{"compound": "gas-phase reaction [Al(nPr)3]2 → 2 Al(nPr)3", "method": "ωB97M-V//PBE0-D3(BJ)", "heat of dissociation at 298 K [kJ mol⁻¹]": 83.0, "Gibbs free energy of reaction at 298 K and 1 bar [kJ mol⁻¹]": 26, "Gibbs free energy of reaction at 500 K and 1 bar [kJ mol⁻¹]": -14, "Gibbs free energy of reaction at 700 K and 1 bar [kJ mol⁻¹]": -53}